Calculated properties

| crystal | space group | theory | result |
|---|---|---|---|
| Mg5Bi | Cmmm | r²SCAN | ε2^inter(0.5 eV) 75; ε2^inter(0.75 eV) 47; ε2^inter(1 eV) 51; ε2^inter(1.25 eV) 35; ε2^inter(1.5 eV) 24; ε2^inter(2 eV) 19 |
| BaSrGaAl | Amm2 | r²SCAN | unscreened intraband plasma energy 2.53 eV; smallest eigenvalue of the unscreened plasma frequency tensor 1.68 eV; energy of the lowest-lying plasmon 9.61 eV; solar energy absorption of an opaque layer 54 %; T_lum (film thickness 10 nm) 40 %; energy width ΔE of the hyperbolic window 0.00 eV |